Calculated properties

NaCuO2 (space group C2/m) was studied in strained cells' stresses (r²SCAN), where its longitudinal (P-wave) modulus fed into AMSET equals 124 GPa.
lanthanum trihydride (LaH3) (space group P63cm, no. 185) (temperature: 300, bands: hse06, carriers: holes, doping: 19) was studied in strained cells' stresses (r²SCAN), where its longitudinal (P-wave) modulus fed into AMSET equals 114 GPa.
HgMgO2 (space group R-3m, no. 166) (temperature: 300, bands: hse06, carriers: holes, doping: 19) was studied in strained cells' stresses (r²SCAN), where its longitudinal (P-wave) modulus fed into AMSET equals 147 GPa.
YHI2 (space group P63/mmc, no. 194) was studied in strained cells' stresses (r²SCAN+D4), where its longitudinal (P-wave) modulus fed into AMSET equals 42 GPa.
Within strained cells' stresses (r²SCAN+rVV10), Pd2ICl3 (space group P1, no. 1) (temperature: 300, bands: hse06, carriers: holes, doping: 19) is found to have a longitudinal (P-wave) modulus fed into AMSET of 33 GPa.
Within strained cells' stresses (r²SCAN+rVV10), cotunnite (lead chloride) (temperature: 300, carriers: holes, doping: 19) is found to have a longitudinal (P-wave) modulus fed into AMSET of 50 GPa.
AgNa2Sb (space group Cmcm, no. 63) was studied in strained cells' stresses (r²SCAN+rVV10), where its longitudinal (P-wave) modulus fed into AMSET equals 51 GPa.
ScNaS2 (space group Fd-3m, no. 227) (temperature: 300, bands: hse06, carriers: holes, doping: 19) was studied in strained cells' stresses (r²SCAN), where its longitudinal (P-wave) modulus fed into AMSET equals 119 GPa.
Sc4C3 (space group I-43d) (temperature: 600, bands: hse06, carriers: electrons, doping: 19) was studied in strained cells' stresses (r²SCAN), where its longitudinal (P-wave) modulus fed into AMSET equals 212 GPa.
Within strained cells' stresses (r²SCAN), BeLi6O4 (space group P63mc, no. 186) (temperature: 300, bands: hse06, carriers: holes, doping: 19) is found to have a longitudinal (P-wave) modulus fed into AMSET of 185 GPa.
Within strained cells' stresses (r²SCAN), Th3As4 (space group I-43d) (temperature: 600, bands: hse06, carriers: holes, doping: 19) is found to have a longitudinal (P-wave) modulus fed into AMSET of 175 GPa.
ZnGa2P4 (space group P21) (temperature: 300, bands: hse06, carriers: holes, doping: 19) was studied in strained cells' stresses (r²SCAN), where its longitudinal (P-wave) modulus fed into AMSET equals 144 GPa.
LiSbTe2 (space group R-3m) (temperature: 300, carriers: holes, doping: 19) was studied in strained cells' stresses (r²SCAN+rVV10), where its longitudinal (P-wave) modulus fed into AMSET equals 65 GPa.
Within r²SCAN, SrBaO2 (space group Pmmn, no. 59) (temperature: 300, carriers: holes, doping: 19) is found to have a longitudinal (P-wave) modulus fed into AMSET of 144 GPa.
Within strained cells' stresses (r²SCAN), YHS (space group P-6m2, no. 187) (temperature: 300, bands: hse06, carriers: holes, doping: 19) is found to have a longitudinal (P-wave) modulus fed into AMSET of 196 GPa.
Within strained cells' stresses (r²SCAN+rVV10), Cd2CuLuSe4 (space group R3m, no. 160) is found to have a longitudinal (P-wave) modulus fed into AMSET of 86 GPa.
sodium hydrogen selenide (NaHSe) (space group R3m, no. 160) (temperature: 300, carriers: holes, doping: 19) was studied in strained cells' stresses (r²SCAN+rVV10), where its longitudinal (P-wave) modulus fed into AMSET equals 34 GPa.
PdCuRbTe5 (space group P21/m, no. 11) (temperature: 300, bands: hse06, carriers: electrons, doping: 19) was studied in strained cells' stresses (r²SCAN), where its longitudinal (P-wave) modulus fed into AMSET equals 34 GPa.
Within strained cells' stresses (r²SCAN+rVV10), Pd2BrCl3 (space group P1, no. 1) (temperature: 300, bands: hse06, carriers: holes, doping: 19) is found to have a longitudinal (P-wave) modulus fed into AMSET of 44 GPa.